With r2SCAN meta-GGA, we obtain for ZnSi2O5 in Cmme a formation energy of -2.7 eV/atom.
When Al2Te3 (phase not stated) is measured, the formation enthalpy is -78 kcal/mol, or -0.676 eV/atom (298 K, combustion microbomb calorimetry). With r²SCAN+rVV10, we obtain for Al2Te3 in P3m1 a formation energy of -0.5 eV/atom.
With r²SCAN+U+rVV10, we obtain for SnV2O5 in C2/c a formation energy of -2.3 eV/atom.
Experiment gives FeB (orthorhombic, Pnma) a formation enthalpy of -0.369 eV/atom. With DFT (PBEsol), we obtain for FeB in Cmcm a formation energy of -0.4 eV/atom.
With r2SCAN meta-GGA, we obtain for MgRu in P321 a formation energy of -0.1 eV/atom.
Calculations on ThScMnO5 in Pbam with r²SCAN+U yield a formation energy of -3.3 eV/atom.
Calculations on PtNiGeO5 in Cc with r²SCAN+U yield a formation energy of -1.2 eV/atom.
Calculations on TiMnCaN3 in Pnma with r²SCAN+rVV10 yield a formation energy of -1.4 eV/atom.